{"formula": "orthorhombic SnSi3Ge4", "sg": "#38", "xc": "PBE", "a-axis length [Å]": 4.065, "lattice constant b [Å]": 8.149, "c [Å]": 11.54, "D_calc [g cm⁻³]": 4.289, "mean nearest-neighbour distance [Å]": 2.457}
{"formula": "MgHgS2", "sg": "R3m", "case": "+1.5% biaxial strain in the (0001) plane", "xc": "GLLB-SC", "computed direct band gap [eV]": 1.728}
{"formula": "monoclinic Hf2TiIrSi4", "sg": "#6", "xc": "rSCAN", "DOS near EF (about ±0.2 eV) [states/eV per atom]": 0.418}
{"formula": "Al4PAs2Sb", "sg": "R3m", "xc": "r2SCAN", "remark": "doubtful: it includes the strain energy of another functional's geometry", "ΔEf [eV/atom]": -0.52}
{"formula": "bcc Al", "xc": "PBE", "DOS near EF (about ±0.2 eV) [states/eV per atom]": 0.423, "average Fermi velocity [10⁵ m/s]": 16.12}
{"formula": "tetragonal Mn6AuGaC2", "sg": "#123", "case": "+1% biaxial strain in the (100) plane, other dimensions held", "xc": "optB88-vdW", "computed electronic band gap [eV]": 0.00}
{"formula": "AgCuCl2", "sg": "R-3m", "xc": "GFN1-xTB (tight binding)", "effective mass of electrons [m_0]": 0.53}
{"formula": "orthorhombic SnGeO4", "sg": "#65", "xc": "HSE06@PBE", "computed electronic band gap [eV]": 2.35}
{"formula": "trigonal ZrSi5C6", "sg": "#157", "xc": "PBEsol", "effective mass of electrons [m_0]": 0.55}
{"formula": "K3CoF6", "sg": "Fm-3m", "case": "+1.5% biaxial strain in the (001) plane", "xc": "PBEsol", "DOS near EF (about ±0.2 eV) [states/eV per atom]": 0.737, "spin polarization near the Fermi level [%]": -99.97, "maximum site-projected spin moment [Bohr magnetons]": 3.102, "energy relative to the unstrained structure [meV per atom]": 1.056, "⟨σ∥⟩ (tension positive) [GPa]": 1.215}
{"formula": "hexagonal CdZn", "sg": "#187", "xc": "PBE", "volume [A^3/atom]": 18.8}
{"formula": "hexagonal TiSSe", "sg": "#187", "case": "on the lattice of MoSSe", "xc": "PBE+D3(BJ)", "DOS near EF (about ±0.2 eV) [states/eV per atom]": 0.406}
{"formula": "orthorhombic Hf2SnSe6", "sg": "#71", "case": "at 1 GPa", "xc": "PBE", "DOS near EF (about ±0.2 eV) [states/eV per atom]": 0.421}
{"formula": "orthorhombic AgCu2Sn", "sg": "#38", "xc": "PBEsol", "a-axis length [Å]": 4.371, "lattice constant b [Å]": 5.660, "c [Å]": 9.949, "D_calc [g cm⁻³]": 9.543, "mean nearest-neighbour distance [Å]": 2.685, "minimum first-shell distance around Cu [Å]": 2.613}
{"formula": "Ga2AlP3", "sg": "Imm2", "case": "+2.25% shear strain between [001] and [100]", "xc": "PBE", "remark": "without LO-TO splitting", "highest-frequency Γ mode without LO–TO splitting [cm-1]": 427}
{"formula": "GeCrTe3", "case": "nanosheet, +1% biaxial strain in its plane", "xc": "r2SCAN", "total magnetic moment per atom [μB per atom]": 0.60}